DFT results

r2SCAN+U+rVV10 predicts that BaMnTeO₆ in P312, trigonal has a cell volume per atom of 14.5 Å³ per atom.
r²SCAN predicts that Sc₂₄Ge₈N₁₆F in P-6m2, hexagonal (spin-paired calculation) has a calculated band gap of 0.00 eV.
r²SCAN gives PtAg₆ in R-3m, rhombohedral a ρ of 11.73 g/cc, a crystal binding energy relative to isolated atoms of 3.24 eV per atom and a DOS at the Fermi level of 0.25 per eV per atom.
r2SCAN+rVV10 gives CsNiAs(001) surface in P4/nmm, tetragonal a work function φ of 2.25 eV.
r²SCAN gives Ti3NbAl2 in P-3m1 a r2SCAN-calculated hydrogen adsorption energy ΔE_H of -1.292 eV.
r2SCAN+U predicts that interstitial Mg in Cr5N6 in P63/mcm has a Mg binding energy (one added atom) of 2.68 eV, a single-Mg insertion potential of 1.34 V, a partial atomic volume of a single added Mg atom of 10.9 Å³ and a total magnetic moment of the cell with one extra Mg atom relative to the pristine cell of 1.09 μB.
r2SCAN+U gives VW₇(P₂O₇)₈ in P-1, triclinic (remark: the magnetic order is undecided) a net spin moment of 0.09 μ_B/atom.
r²SCAN predicts that the (112) surface of SrMg6Si2 in P4/mmm has a r2SCAN-calculated hydrogen adsorption energy ΔE_H of -0.50 eV, a r2SCAN-calculated sulfur adsorption energy ΔE_S of -2.38 eV and an E_ads(H) − E_ads(S) (r2SCAN) of 1.88 eV.
r²SCAN gives TiTa₃N₄ in Pm-3m, cubic a net spin moment of 0.00 μ_B/atom.
r²SCAN gives Ni3Si4 in C2/m a G of 82 GPa and a Young's modulus of 213 GPa.
r²SCAN predicts that the (20-1) surface of PdGe2Si21O48 in C2 (remark: perhaps lowered by a distortion) has a surface energy of 1.63 J/m².
r2SCANh predicts that Sn7MoO16 in P-1 has a ρ of 7.52 g/cc and a signed distance to the hull of all other phases (positive above) of 124 meV atom⁻¹.
r²SCAN predicts that NaCu7Sb8F48 in Fm-3m has a ρ of 3.69 g/cc, a signed distance to the hull of all other phases (positive above) of 59 meV atom⁻¹ and a crystal binding energy relative to isolated atoms of 3.66 eV per atom.
r2SCAN+rVV10 predicts that Ba2CuZn in P63/mmc has a cell volume per atom of 36.9 Å³ per atom.
rev-vdW-DF2 gives 3R-NbS₂ a net spin moment of 0.00 μ_B/atom.
HSE06+D3 predicts that BaSn₂Br₆ in P-31m, trigonal has a formation energy of -1.31 eV per atom.